DFT results

Compound & Symmetry & Case & Method & Result & lab value \\
\hline
L12-ordered CuAu3 & - & - & DFT-r2SCAN & root mean square Fermi velocity 11.51 10⁵ m/s; a-axis plasma energy ħω_p 7.85 eV; b-axis plasma energy ħω_p 7.85 eV; Drude plasma frequency for E ∥ c 7.85 eV & - \\
SrW4O12 & Im-3m & (100) surface & r²SCAN+rVV10 & E_surf 1.40 J m-2 & - \\
LiCu8 & #2 & - & DFT-r2SCAN & width of the photon-energy interval showing hyperbolic behaviour 0.00 eV; metric chroma (C*) 8; lightness L* 86; color coordinate a* 1; CIELAB yellow-blue coordinate b* 8; lowest plasma energy ħω_p over all polarisations 7.01 eV & - \\
alpha-germanium selenide & - & - & vdW-DF-cx & calculated band gap Eg 0.43 eV & band gap 1.1 eV (orthorhombic, indirect) \\
PrSbTe & #129 & - & Meep, on r²SCAN+rVV10 & wire-grid polarizer extinction ratio at 248 nm 33.1 dB; transmission of the wire grid at 248 nm 48 % & - \\
Ti5Al3C & P63/mcm & - & DFT-r2SCAN & highest magnetic moment on any atom 0.55 μ_B; magnetic polarization J 0.00 T; magnitude of the spin polarization at the Fermi level 0.00 %; lowest energy among non-FM spin configurations, referenced to FM -16 meV per magnetic atom & - \\
In8Sn & #139 & - & DFT-r2SCAN & calculated density 7.25 g/cc; E_coh 2.48 eV/atom; total density of states (TDOS) at EF 0.38 per eV per atom & - \\
(0001)-oriented CaCu4P2 surface & #166 & - & DFT-r2SCAN & E_surf 1.01 J m-2 & - \\